DFT results

4H-CSi, complex of a silicon-site vacancy and a vanadium dopant on a silicon site, 4H polytype, charge -1, spin 1, on the hexagonal site of Si and the quasi-cubic site of Si, about Cs symmetry, nucleus: V with 4 C at 1.77 to 2.01 Å, part of the defect, 3.1 Å from the atom with the most spin | PBEsol on HSE06 geometries (remark: not checked against measurements) | ⁵¹V quadrupolar coupling constant: 6.91 MHz